First-principles data

Formula & Symmetry & Case & Method & Remark & Result \\
\hline
Ni2GaAl & P63/mmc & - & MACE-MPA-0 (machine-learned potential) & - & formation energy from the elements -0.48 eV/atom \\
Zn$_5$SnSi & No. 123 & in the Pd$_5$SnSi lattice & vdW-DF & - & density of electronic states g(E) within roughly 0.2 eV on either side of the Fermi level 0.337 states/eV per atom \\
CaMgAsI & No. 166 & - & mBEEF & - & m$_h$* (harmonic average over directions) 0.575 m_e \\
GaB$_4$As$_2$P$_2$Sb & No. 1 & - & LDA & - & atomic volume 14.7 A^3/atom \\
Hf2TiSe3S3 & P1 & at 6 GPa & HSE06+D3(BJ) & doubtful: the gap is so narrow that the bands may be crossed or inverted & theoretical minimum direct band gap 1.132 eV \\
InGa$_2$Al$_3$P$_6$ & No. 25 & - & GFN1-xTB (tight binding) & - & lowest optical-branch frequency at the BZ center (negative for an imaginary mode) 61.96 1/cm \\
ordered AlP$_{0.75}$As$_{0.25}$ & No. 115 & uniaxial strain ε = +1.6% along [100] & PET-OMat-S (machine-learned potential) & - & κ$_l$,avg (300 K) 42.96 W/(m·K); lattice thermal conductivity κ$_⊥$ (normal to c) at 300 K 49.62 W/(m·K); κ$_L$ along the c axis at 300 K 29.66 W/(m·K); average lattice thermal conductivity of the isotopically pure crystal at 300 K 42.96 W/(m·K) \\
CaMg$_5$As$_4$ & No. 164 & (10$\bar{1}$0) plane strained biaxially by -1.5% & MACE-MPA-0 (machine-learned potential) & without LO-TO splitting & highest phonon wavenumber at q = 0 (without LO–TO splitting) 270 1/cm \\
Zr$_2$VCN & No. 5 & - & r²SCAN-L & doubtful: it includes the strain energy of another functional's geometry & formation energy from the elements -0.97 eV/atom \\
Hf5Te & C2/m & - & r2SCAN & - & atomic volume 22.2 A^3/atom \\
CsF$_6$NaSe & P312 & - & r2SCAN & doubtful & m$_h$* (harmonic average over directions) 5.330 m_e \\
ordered Mg$_{0.5}$Zn$_{0.5}$Te & No. 122 & (110) plane strained biaxially by -0.5% & HSE06 & - & atomic volume 31.2 A^3/atom \\
CdY$_3$C & No. 221 & - & PBEsol & - & G$_H$ 39.25 GPa; Hill Young's modulus E$_H$ 100.6 GPa; elastic stiffness coefficient c$_{11}$ 121.7 GPa; elastic stiffness coefficient c$_{12}$ 54.08 GPa; elastic stiffness coefficient c$_{44}$ 43.34 GPa; polarization-averaged intraband plasma energy 2.341 eV \\
VAg & No. 129 & in the TiAg lattice & r2SCAN & - & theoretical E$_{gap}$ 0.00 eV \\
LaTi$_2$Zn$_4$ & No. 139 & - & r2SCAN & - & bulk resistivity at room temperature 26.4 μΩ·cm \\
ScIn2N3 & P3m1 & -2% biaxial strain in the (0001) plane & HSE06 & - & theoretical minimum direct band gap 1.698 eV \\
Cu2ZnHfS4 & I-42m & - & SevenNet-0 (machine-learned potential) & - & lowest optical-branch frequency at the BZ center (negative for an imaginary mode) 56.25 1/cm \\
Co$_3$NiSi$_8$ & No. 221 & +4.5% biaxial strain in (110), no Poisson relaxation & PBEsol & - & electron-phonon coupling strength λ 0.432; electron mean free path at 300 K 8.615 nm \\
HgZn$_4$Se$_4$Te & No. 44 & - & PBEsol & doubtful: the gap is so narrow that the bands may be inverted & m$_e$* 0.05 m_e \\
Sn$_3$Si$_6$C & No. 44 & (001) plane strained biaxially by +3% & r2SCAN & - & lowest optical-branch frequency at the BZ center (negative for an imaginary mode) -176.0 1/cm \\
Mg4HgO5 & I4/m & - & PBEsol & doubtful & m$_h$* (harmonic average over directions) 1.824 m_e \\
Cd3HgZn2Se6 & P3m1 & on the lattice of Cd3HgZn2S6 & HSE06 & - & theoretical E$_{gap}$ 1.52 eV \\
ordered Al$_{0.8}$Ga$_{0.2}$N & No. 71 & (001) plane strained biaxially by -2.4% & r²SCAN+D4 & - & total (electronic + ionic) dielectric constant 18.2 \\
TlCu$_3$O$_2$ & No. 3 & under an applied pressure of 10 GPa & r2SCAN & doubtful: two programs disagree under PBEsol & d$_{max}$ from Tl to its first coordination shell 2.787 Å \\
ScCuS2 & P3m1 & - & r²SCAN+D3(BJ)-ATM & without LO-TO splitting & highest phonon wavenumber at q = 0 (without LO–TO splitting) 378 1/cm \\
CaOBr & No. 12 & - & rVV10 & - & atomic volume 21.7 A^3/atom \\
CdSnO$_3$ & No. 11 & uniaxial strain ε = -1.5% along [010] & PBEsol & doubtful & total (electronic + ionic) dielectric constant 10.3 \\
Y2Sc2Se3S & Pm & - & r²SCAN+rVV10 & - & atomic volume 21.3 A^3/atom \\
black orthorhombic CsPbI$_3$ & - & (001) plane strained biaxially by +1% & r2SCAN & - & energy relative to the unstrained structure 0.627 meV per atom; mean biaxial stress (tension positive) 0.208 GPa \\
triclinic Al4TeSeS2Br4 & P1 & - & r²SCAN+D3(BJ) & - & theoretical E$_{gap}$ 3.43 eV \\
BaMnWO$_6$ & No. 149 & - & CHGNet 0.3.0 (machine-learned potential) & - & compression modulus 74 GPa \\
Re$_2$Al & No. 139 & - & PBEsol & without LO-TO splitting & highest phonon wavenumber at q = 0 (without LO–TO splitting) 347 1/cm \\